[PBEsol ΔSCF on r2SCAN+rVV10 geometries] adsorbate-free Ir(111), surface Ir atom (bonded to 9 Ir, and to O of the adsorbate; level with the adsorbate-free surface's top heavy atom) beside intact adsorbed N2O, at a coverage of 0.98/nm² (remark: at best metastable, as a reacted form is lower): BE(Ir 4f7/2) relative to the Fermi edge with single-line experimental calibration = 60.75 eV, Ir 4f7/2 chemical shift referenced to the substrate's own Ir 4f7/2 line = -0.06 eV